Computed values

- AgCuCdSiSe4 (I-4): DD-RSH-CAM with spin-orbit coupling calculated energy gap 2.14 eV
- SrTi2O4 (Cmcm): HSE calculated energy gap 2.04 eV
- Cs2LiPO4 (F-43m): HSE calculated energy gap 6.81 eV
- KCu15Zn8Sn8S32 (P-4): r2SCANh calculated energy gap 1.05 eV